Simulation summary

IrAgS₄ (space group P2/m); GGA-PBEsol; formation energy -0.3 eV per atom
GeSbS (space group C2/m); vdW-DF-cx (remark: doubtful: it includes the strain energy of another functional's geometry); formation energy -0.2 eV per atom